{"formula": "YAuSTe", "sg": "R3̄m", "xc": "vdW-DF2", "mean atomic volume [Å³ per atom]": 28.2}
{"formula": "Ni₂SnSb", "sg": "P6̄m2", "xc": "TM", "mean atomic volume [Å³ per atom]": 16.6}
{"formula": "HfMoSi₂C₄", "sg": "P3m1", "xc": "MS-PBEl", "mean atomic volume [Å³ per atom]": 12.4}
{"formula": "YRhNi₂", "sg": "C2/m", "xc": "r2SCAN", "mean atomic volume [Å³ per atom]": 14.9}
{"formula": "FeSc₃N", "sg": "Pm3̄m", "xc": "LDA", "mean atomic volume [Å³ per atom]": 15.4}
{"formula": "Ta₂Ti₃Mn", "sg": "R3̄m", "xc": "SOGGA", "mean atomic volume [Å³ per atom]": 15.5}
{"formula": "antiperovskite Sr₃SnO", "sg": "Pm3̄m", "xc": "LAK", "mean atomic volume [Å³ per atom]": 28.1}
{"formula": "Ti₆PdIn", "sg": "Pm3̄", "xc": "SCAN+rVV10", "mean atomic volume [Å³ per atom]": 16.6}